First-principles data

A surface Al atom (bonded to H and 3 O; 0.5 Å above the adsorbate-free surface's top heavy atom) beside reacted Si2H6 (split into H5Si2 (on O) and H (on Al)) on bare, unpassivated (0001) surface of the α polymorph of Al2O3 (coverage 0.73 per nm²) was studied in r²SCAN on r²SCAN+rVV10 geometries (remark: other products may be lower), where its ground-state QTAIM charge of Al equals 2.43 e and its Bader charge of Al with the core hole (hole charge included) equals 2.77 e.